Simulation summary

According to DD-PBE0 on HSE06 geometries, the As_C–C_i center in cubic C (carbon) (Fd-3m, No. 227) (charge 0, spin 1/2, about Cs symmetry, nucleus: C with 3 C at 1.33 to 1.40 Å, part of the defect and with the most spin) (remark: its atoms moved far from the named sites) has an isotropic ¹³C hyperfine coupling a of 72.0 MHz, an axial ¹³C hyperfine coupling b (A∥ = a + 2b) of 78.2 MHz and a net spin on the atom (in its Voronoi cell) of 0.650 electrons.
At the PBEsol on HSE06 geometries level, the C_Si–C_Si center in 4H-carborundum (4H polytype, charge +1, spin 1/2, on the quasi-cubic site of Si and the quasi-cubic site of Si, about C1 symmetry, nucleus: C with 1 C at 1.66 Å and 3 Si at 1.92 to 1.94 Å, 2.51 Å from the atom with the most spin) shows an isotropic ¹³C hyperfine coupling a of 45.6 MHz, an axial ¹³C hyperfine coupling b (A∥ = a + 2b) of 6.10 MHz and a net spin on the atom (in its Voronoi cell) of 0.059 electrons.